First-principles data

Q: What does r2SCAN+U give for the (10-1) low-temperature V3O5 surface?
A: The surface energy γ is 1.39 J/m^2.

Task: estimate the r2SCAN result for KNa2NiO2 in I4/mmm, no. 139.
Answer: E_f -1.22 eV per atom

Task: estimate the r2SCAN result for the (112) surface of Ti5VRh6 in Immm.
Answer: workfunction 4.09 eV

Task: estimate the r2SCAN result for the (101) Ca2Ni3Si2 surface in Pmma, no. 51 (spin polarization neglected).
Answer: surface energy γ 1.36 J/m^2

Q: What does r2SCAN give for YZn3P3 in P63/mmc, no. 194?
A: The magnetic moment is 0.00 Bohr magnetons per atom.

Task: estimate the r2SCAN+rVV10 result for KRh4As12 in Im-3, no. 204.
Answer: magnetic moment 0.00 Bohr magnetons per atom

Task: estimate the a search for surface states (r2SCAN) result for pyrochlore Y2Ti2O7 in Fd-3m, no. 227.
Answer: calculated extension of empty surface states into the gap from the conduction band edge 0.00 eV, calculated extent of occupied surface states into the band gap 0.19 eV and calculated total extent of surface states into the band gap 0.19 eV

Task: estimate the RPBE result for C15 LaNi2 (remark: −2.53 eV on another face).
Answer: oxygen adsorption energy calculated with the RPBE functional -1.88 eV

Q: What does r2SCAN give for the (111) surface of Pd2P2O7 in C2/c (remark: may be polar)?
A: The surface energy γ is 0.81 J/m^2.

Q: What does r2SCAN give for Ca6MoO8 in Fm-3m (remark: the magnetic order is undecided)?
A: The magnetic moment is 0.00 Bohr magnetons per atom.

Q: What does r2SCAN give for a Co_i center in YTa3N6 in P21/m, no. 11 (remark: may include the filling of a band)?
A: The Co binding energy (one added atom) is -1.01 eV.

Task: estimate the r2SCANh result for SrMg4Hg3Si8P16 in I-4, no. 82.
Answer: magnetic moment 0.00 Bohr magnetons per atom

Q: What does r2SCAN+rVV10 give for the (110) Ag2Al2Te3Se surface in C2, no. 5?
A: The surface energy γ is 0.45 J/m^2.

Q: What does r2SCAN give for the (100) SrGd2BeO5 surface in Pna21, no. 33 (remark: may be polar)?
A: The surface energy γ is 1.50 J/m^2.

Task: estimate the r2SCAN+rVV10 result for RbCaBi in P4/nmm, no. 129.
Answer: V/N 42.0 Å3/atom

Task: estimate the LDA result for DyCuIn5 in P4/mmm.
Answer: modulus of rigidity (G) 23 GPa and elastic modulus (E) 62 GPa